Simulation summary

| compound | space group | method | formation energy [eV atom⁻¹] |
|---|---|---|---|
| MgGa2Te4 | I-4 | PBEsol | -0.4 |
| AgInSTe | I212121 | rev-vdW-DF2 | -0.4 |